When a complex of a vacant O site and Ge substituting for Zr in monoclinic zirconium dioxide (defect charge -1, S = 1/2, O position (3 × Zr, d_avg = 2.09 Å), ~C1 point symmetry) is calculated with hybrid DFT (HSE06), the combined contribution of all germanium atoms to the net spin magnetisation is 0.44 electrons, the combined contribution of all oxygen atoms to the net spin magnetisation is 0.27 electrons and the combined contribution of all zirconium atoms to the net spin magnetisation is 0.29 electrons.
When a complex of a vacant Ge site and Si substituting for Ge in rutile germania [P4_2/mnm] (defect charge -3, electron spin 1/2, point symmetry ~C1) is calculated with r2SCAN on HSE06 geometries, the combined contribution of all germanium atoms to the net spin magnetisation is -0.01 electrons, the combined contribution of all oxygen atoms to the net spin magnetisation is 1.02 electrons and the combined contribution of all silicon atoms to the net spin magnetisation is -0.01 electrons.
We ran hybrid DFT (HSE06) on a complex of Zn substituting for In and Ge substituting for In in bixbyite indium(III) oxide [Ia-3] (q = +1, S = 1/2, 6-fold and 6-fold coordinated In sites with mean O–In distances of 2.18 and 2.19 Å, approximate C1 symmetry) (remark: a lower, rearranged state exists) and found that its combined contribution of all germanium atoms to the net spin magnetisation is 0.00 electrons, its combined contribution of all indium atoms to the net spin magnetisation is -0.02 electrons, its combined contribution of all oxygen atoms to the net spin magnetisation is 1.02 electrons and its combined contribution of all zinc atoms to the net spin magnetisation is 0.01 electrons.
When a complex of a vacant La site and Ge substituting for La in A-lanthana (defect charge -1, electron spin 1/2, point symmetry ~C1) is calculated with hybrid DFT (HSE06) (remark: this charge is never the stable one), the combined contribution of all germanium atoms to the net spin magnetisation is 0.00 electrons, the combined contribution of all lanthanum atoms to the net spin magnetisation is -0.01 electrons and the combined contribution of all oxygen atoms to the net spin magnetisation is 1.01 electrons.